Computed values

a-Ga-Zn-O (cation ratio Ga:Zn = 2:1), Ga atom (neighbours O at 1.81, 1.84, 1.87 and 1.91 Å; nearest metal Zn at 2.77 Å; 4.71 Å from the defect) at an O vacancy (charge +1; the missing O was bonded to 2 Ga and 1 Zn; nearest metals Zn at 1.9 Å, Ga at 2.1 Å, Ga at 2.3 Å, Ga at 3.5 Å and Zn at 3.8 Å) by LAK on r2SCAN geometries (remark: not checked against measurements; a learned potential made the glass; the isotropic part lacks core polarization; this form is never the stable one in HSE06) → isotropic ⁶⁹Ga hyperfine coupling 33.7 MHz, principal ⁶⁹Ga hyperfine value (smallest in size) 31.4 MHz, principal ⁶⁹Ga hyperfine value (middle in size) 31.7 MHz, principal ⁶⁹Ga hyperfine value (largest in size) 38.1 MHz
Ge, nearest-neighbor P_{Ge}–P_{Ge} pair, at the measured lattice, charge 0, atom: Ge with 1 P at 2.33 Å and 3 Ge at 2.42 to 2.47 Å, 2.3 Å from the defect by PBEsol ΔSCF on r2SCAN geometries (remark: such values missed their lab check; one k-point can split like atoms by about 0.3 eV) → core-level Ge 2p binding-energy shift (relative to the perfect crystal) 0.17 eV
reaction B2* → 2 B* on Al-terminated γ-TiAl(110) by RPBE//rev-vdW-DF2 (remark: the saddle has no imaginary mode on a rigid slab; the barrier may be too low, as DFT didn't follow the whole path) → activation barrier from the adsorbed reactant 1.61 eV
atomic oxygen adsorbed on rhodium (111) with CO preadsorbed at 5.7 per nm², in-plane cell area 1.57 nm² by r2SCAN+rVV10//rev-vdW-DF2 (remark: the same calculation in rev-vdW-DF2 missed its lab check on clean surfaces; the slab's lower magnetic state isn't used; the clean surface's cell may differ in width) → change in adsorption energy from the clean surface (positive if weaker) 0.23 eV
ferroelectric LiNbO3, S_{O}, dopant-favourable growth limit, (Δμ_S, Δμ_O) = (-0.02, -2.63) eV with respect to the elements by r2SCAN with HSE06 band edges (remark: an unsure finite-size correction; not checked against measurements) → formation energy with Fermi level at valence band top (charge +6) -13.13 eV, formation energy with Fermi level at valence band top (charge +5) -9.80 eV
Ni(PF3)2 on Ni/Si-terminated NiSi(111) by rev-vdW-DF2 → shortest bond from adsorbate Ni to surface Si 2.32 Å, shortest bond from adsorbate Ni to surface Ni 2.77 Å, longest Ni-P bond length within the adsorbate 2.12 Å, F-P bond length within the adsorbate 1.58 Å
an isolated pair of neutral B and Cr atoms, lowest electronic state found, relative to the separate atoms by scalar-relativistic LDA (remark: not checked against measurements) → interaction energy (0.35 Å apart) 738.1 eV, interaction energy (0.4 Å apart) 527.3 eV, interaction energy (0.45 Å apart) 388.8 eV, interaction energy (0.5 Å apart) 291.6 eV, interaction energy (0.6 Å apart) 163.9 eV, interaction energy (0.7 Å apart) 90.38 eV
Os in P63/mmc, Al migration by the vacancy mechanism, on Os's site, paired with a vacancy of Os by DFT (r2SCAN) (remark: this method missed its lab check on differences between solutes) → activation energy of diffusion with equilibrium vacancies 5.94 eV, activation energy of diffusion at a fixed vacancy concentration 2.67 eV